Calculated properties

formula; system; theory; remark; kL (T = 300 K, boundary scattering length 20 nm) [W/m-K]; kL (T = 300 K, boundary scattering length 100 nm) [W/m-K]; kL (T = 300 K, boundary scattering length 1000 nm) [W/m-K]
4H-silicon carbide; Fe in an interstitial position (Fe_i), 4H polytype, charge -2, no free-carrier scattering, 1e20 defects/cm³, averaged over directions; HSE06 (partly with r2SCAN force constants) + T-matrix and Boltzmann transport; "the same calculation in r2SCAN missed its lab check on dopants that give free carriers; the defect's scattering is probably a little low; from a small supercell, whose images affect the defect strongly"; 25.0; 52.5; 97.1